{"compound": "Ti5NbC5", "space_group": "C2/m, #12", "method": "r²SCAN", "E_f [eV/atom]": -0.9}
{"compound": "CaPaF6", "space_group": "Fm-3m, #225", "method": "r²SCAN", "theoretical density [g/cc]": 3.62, "decomposition energy (negative if stable) [meV atom⁻¹]": 46, "atomization energy per atom [eV/atom]": 5.85}
{"compound": "Li5NbO5", "space_group": "P-1, #2", "method": "HSE06", "E_f [eV/atom]": -2.3}
{"compound": "Ho3RuC4", "space_group": "C2/m, #12", "method": "r²SCAN", "mean atomic volume [Å3/atom]": 14}
{"compound": "ordered Mg0.25Cd0.5Zn0.25S", "space_group": "I-4, #82", "method": "r2SCAN+rVV10", "B_0 [GPa]": 66}
{"compound": "Hf3Si2 (310)", "space_group": "P4/mbm, #127", "method": "r²SCAN", "γ_surf [J m⁻²]": 2.3}
{"compound": "GeAs4O12", "space_group": "Pbcn", "method": "HSE06, on the structure from r2SCAN", "electronic contribution to the relative permittivity at the HSE06 level": 3.10}
{"compound": "HfTaN", "space_group": "P4/nmm", "method": "r²SCAN", "E_f [eV/atom]": -1.2}
{"compound": "AgAl3As2Te2", "space_group": "P-4m2, #115", "method": "HSE06 with spin-orbit coupling where it matters, averaged at 300 K, over all directions", "⟨m_h*⟩ (HSE06) [m₀]": 0.67}
{"compound": "SiTe", "space_group": "Cmc2_1, #36", "method": "Boltzmann equation in r2SCAN+rVV10", "relative coherence contribution to the lattice thermal conductivity at 300 K (BTE, r2SCAN) [%]": 0.25, "ratio of κ_L in the most conductive direction to that in the least conductive at 300 K (Boltzmann transport, r²SCAN)": 8.81, "worst-direction phonon thermal conductivity k_ph at 300 K (Boltzmann transport, r2SCAN) [W/(m K)]": 1.58, "mean ratio of phonon line width to phonon frequency at 300 K (DFT-BTE, r2SCAN) [%]": 0.77, "r2SCAN BTE lattice thermal conductivity at 300 K, averaged over x, y and z [W/(m K)]": 9.56}
{"compound": "SrNi5As3", "space_group": "Cmcm, #63", "method": "r²SCAN", "highest Γ-point phonon frequency without LO–TO splitting [cm^-1]": 306, "wavenumber of the softest optical phonon [cm^-1]": 55, "ν(Sr) for oscillation in unison with its own images [cm^-1]": 117.4}
{"compound": "Mg2InSbN4", "space_group": "Pmn2_1, #31", "method": "r²SCAN", "theoretical density [g/cc]": 5.09, "decomposition energy (negative if stable) [meV atom⁻¹]": 7, "atomization energy per atom [eV/atom]": 3.89}
{"compound": "LiB6C", "space_group": "Amm2, #38", "method": "r²SCAN", "E_f [eV/atom]": -0.3}
{"compound": "YScO2(O2)", "space_group": "Cm", "method": "Boltzmann equation in r2SCAN", "relative coherence contribution to the lattice thermal conductivity at 300 K (BTE, r2SCAN) [%]": 1.82, "ratio of κ_L in the most conductive direction to that in the least conductive at 300 K (Boltzmann transport, r²SCAN)": 1.23, "worst-direction phonon thermal conductivity k_ph at 300 K (Boltzmann transport, r2SCAN) [W/(m K)]": 11.11, "mean ratio of phonon line width to phonon frequency at 300 K (DFT-BTE, r2SCAN) [%]": 1.57, "average κ_L (r2SCAN, 300 K) [W/(m K)]": 12.34}
{"compound": "SnTa2O6", "space_group": "C2/c", "method": "r2SCAN+rVV10", "modulus of rigidity (G) [GPa]": 73, "Young's modulus (Y) [GPa]": 185}
{"compound": "Hf4CN", "space_group": "I4_1md, #109", "method": "r2SCAN, with independent particles", "film extinction coefficient at 365 nm": 1.73, "real part of the film's complex refractive index at 365 nm": 2.57}
{"compound": "Rb2Mn3Te4", "space_group": "Ibam, #72", "method": "r²SCAN", "r2SCAN BTE mean free path Λ_50 at 50% thermal conductivity accumulation at 300 K [nm]": 11.7, "Γ_4ph/Γ_total of heat-carrying phonons at 300 K (r2SCAN, BTE) [%]": 19.0}
{"compound": "Ba3WO6", "space_group": "Fm-3m, #225", "method": "HSEsol", "calculated electronic band gap [eV]": 4.1}
{"compound": "Ca3Au2Bi2 (041)", "space_group": "Cmmm, #65", "method": "r²SCAN", "work function [eV]": 3.4}
{"compound": "NdGa3(BO3)4", "space_group": "R32", "method": "r²SCAN", "lattice thermal conductivity along the most conductive direction at 300 K (BTE, r2SCAN) [W/(m K)]": 5.51}
{"compound": "Rb2Tl12Te7", "space_group": "P-3", "method": "HSE06", "calculated electronic band gap [eV]": 1.2}
{"compound": "TiMoAs2", "space_group": "P-3m1, #164", "method": "Meep, on r2SCAN", "WGP extinction ratio at 365 nm [dB]": 25.5, "transmittance of the wire-grid polariser at a wavelength of 365 nm [%]": 65}
{"compound": "wolframite InNbO4", "method": "HSE06+D3", "net magnetic moment μ [μB/atom]": 0.0}
{"compound": "LaAg2Zn3", "space_group": "P6/mmm, #191", "method": "linear response in r2SCAN", "electron-phonon coupling constant": 0.59}